tetragonal YAgF4 in P4/mmm, hole transport | r2SCAN + SOC (remark: The holes are so heavy that they may hop rather than move in bands, which the calculation assumes) | thermoelectric power at 600 K and a carrier density of 1e+18 cm⁻³ 885 uV/K | thermoelectric power at 600 K and a carrier density of 1e+19 cm⁻³ 687 uV/K | thermoelectric power at 600 K and a carrier density of 1e+20 cm⁻³ 488 uV/K | thermoelectric power at 600 K and a carrier density of 1e+21 cm⁻³ 288 uV/K
monoclinic NbOI2 in C2, conduction-band electrons | r2SCAN + SOC (remark: The undoped crystal's own electrons and holes change the coefficient by 10 μV/K or more up to 10¹⁸ per cm³ at 900 K, and the second set's often at heavier doping and lower temperature too. Those values hang on the gap, and on giving electrons and holes the same relaxation time. r2SCAN usually makes a gap too narrow. HSE06 gives these bands a gap of 1.61 eV) | thermoelectric power at 600 K and a carrier density of 1e+18 cm⁻³ -668 uV/K | thermoelectric power at 600 K and a carrier density of 1e+19 cm⁻³ -470 uV/K | thermoelectric power at 600 K and a carrier density of 1e+20 cm⁻³ -273 uV/K | thermoelectric power at 600 K and a carrier density of 1e+21 cm⁻³ -88 uV/K
tetragonal NaMgSb in P4/nmm, conduction-band electrons | r2SCAN + SOC | thermoelectric power at 600 K and a carrier density of 1e+18 cm⁻³ -598 uV/K | thermoelectric power at 600 K and a carrier density of 1e+19 cm⁻³ -401 uV/K | thermoelectric power at 600 K and a carrier density of 1e+20 cm⁻³ -212 uV/K | thermoelectric power at 600 K and a carrier density of 1e+21 cm⁻³ -73 uV/K
rhombohedral Bi2S3 in R-3c, conduction-band electrons | HSE06 + SOC | thermoelectric power at 600 K and a carrier density of 1e+18 cm⁻³ -682 uV/K | thermoelectric power at 600 K and a carrier density of 1e+19 cm⁻³ -487 uV/K | thermoelectric power at 600 K and a carrier density of 1e+20 cm⁻³ -290 uV/K | thermoelectric power at 600 K and a carrier density of 1e+21 cm⁻³ -106 uV/K
tetragonal AgZn2GaO4 in I-42m, hole transport | r2SCAN + SOC (remark: The undoped crystal's own electrons and holes change the coefficient by 10 μV/K or more up to 10¹⁹ per cm³ at 600 K and up to 10²⁰ at 900 K, and the second set's often at heavier doping and lower temperature too. Those values, of which some even have their sign reversed, hang on the gap, and on giving electrons and holes the same relaxation time. r2SCAN usually makes a gap too narrow. HSE06 gives these bands a gap of 1.60 eV) | thermoelectric power at 600 K and a carrier density of 1e+18 cm⁻³ -277 uV/K | thermoelectric power at 600 K and a carrier density of 1e+19 cm⁻³ 258 uV/K | thermoelectric power at 600 K and a carrier density of 1e+20 cm⁻³ 427 uV/K | thermoelectric power at 600 K and a carrier density of 1e+21 cm⁻³ 236 uV/K
La2Si2O7 in C2/m, electrons | r2SCAN + SOC | thermoelectric power at 600 K and a carrier density of 1e+18 cm⁻³ -546 uV/K | thermoelectric power at 600 K and a carrier density of 1e+19 cm⁻³ -349 uV/K | thermoelectric power at 600 K and a carrier density of 1e+20 cm⁻³ -169 uV/K | thermoelectric power at 600 K and a carrier density of 1e+21 cm⁻³ -65 uV/K
Sc3InS6 in R3, holes | HSE06 + SOC | thermoelectric power at 600 K and a carrier density of 1e+18 cm⁻³ 642 uV/K | thermoelectric power at 600 K and a carrier density of 1e+19 cm⁻³ 445 uV/K | thermoelectric power at 600 K and a carrier density of 1e+20 cm⁻³ 264 uV/K | thermoelectric power at 600 K and a carrier density of 1e+21 cm⁻³ 129 uV/K
hexagonal BaBr2 in P-62m, hole transport | r2SCAN + SOC | thermoelectric power at 600 K and a carrier density of 1e+18 cm⁻³ 728 uV/K | thermoelectric power at 600 K and a carrier density of 1e+19 cm⁻³ 529 uV/K | thermoelectric power at 600 K and a carrier density of 1e+20 cm⁻³ 332 uV/K | thermoelectric power at 600 K and a carrier density of 1e+21 cm⁻³ 142 uV/K